Calculated properties

face-centered cubic Au
functional: PBE
incompressibility: 140 GPa
measured: bulk modulus 167 GPa (fcc, 298 K)

Ge2BiSbTe5 in Cm
functional: PBEsol
formation energy: -0.1 eV atom⁻¹

trigonal Al3 Cu1 Pt1 in P3m1, (11-20) facet, 6.3 Å thin film
functional: PBE
E_vac − E_F: 4.6 eV

cubic Cd in Fm-3m
functional: r2SCAN
remark: doubtful
D(E) averaged from about 0.4 eV below to about 0.4 eV above E_F: 0.365 states/eV per atom

InAl2As3 in P3m1, neutral H interstitial, 54-atom cell
functional: PBEsol+D3
calculated widest gap in the density of states around E_F: 0.871 eV
calculated electronic gap between occupied and empty levels: 0.000 eV

cubic ordered Cd0.25Hg0.75Te in Pm-3m
functional: LDA
formation energy: -0.1 eV atom⁻¹

orthorhombic ordered W0.25Mo0.75Se2 in Pmm2, neutral molybdenum-on-selenium antisite (Mo_{Se}) (site 4 of 4), cell size N_atoms = 24
functional: r2SCAN+rVV10
cell spin magnetic moment: 2.001 μ_B
highest spin moment of any atom: 1.976 μ_B

tetragonal C2 Ge1 Si2 Sn1 in I-4m2, neutral carbon-site vacancy (V_{C}), cell size N_atoms = 30
functional: r2SCAN
average outward relaxation of the first-neighbor shell around the defect: -0.059 Å
maximum displacement of a host atom from its unrelaxed position: 0.310 Å

rhombohedral Li1 Na1 Nb2 O6 in R3
functional: MACE-MPA-0 (machine-learned potential)
elastic modulus C44: 17.20 GPa
ν_VRH: 0.294
speed of sound (longitudinal, polycrystalline): 5.215 km s⁻¹
transverse sound velocity v_t of the polycrystalline aggregate: 2.815 km s⁻¹
Θ_D (elastic): 402.0 K

Pt4 S1 Se5 Te2, atomically thin sheet
functional: LDA
remark: doubtful: it includes the strain energy of another functional's geometry
formation energy: -0.3 eV atom⁻¹

rhombohedral ordered Cd0.5Hg0.5Te in R3m, mercury-site lithium (Li_{Hg}), 1 in every 7 substituted
functional: PBE
remark: doubtful
substitution energy: -0.8 eV

Li2GeO3 in Cmc21, N substituting for O (4-fold site), 1 in 18
functional: r2SCAN+D3(BJ)
cell spin magnetic moment: 1 μ_B
highest spin moment of any atom: 0.578 μ_B

hexagonal Ge2 Ta1 in P6222
functional: PET-MAD-S 1.6 (machine-learned potential)
modulus of rigidity (Hill average): 114.7 GPa
E_VRH: 270.3 GPa
elastic modulus C11: 269.3 GPa
elastic modulus C12: 41.58 GPa
elastic modulus C13: 75.35 GPa
elastic modulus C33: 360.8 GPa

TiP-type ZrAs in P63/mmc, neutral As vacancy (site 2 of 2), 32-atom cell, As-rich
functional: PBEsol
formation enthalpy: 3.9 eV

orthorhombic Mo1 S3 Te1 W1 in Pmn21, atomically thin sheet, 1 layer thick
functional: HSE06@PBE
calculated minimum direct band gap: 2.234 eV

fluorite-type LuH2, (110) facet, 8.8 Å thin film
functional: PBEsol
film thickness (nucleus to nucleus): 7.259 Å
min. internuclear distance: 2.042 Å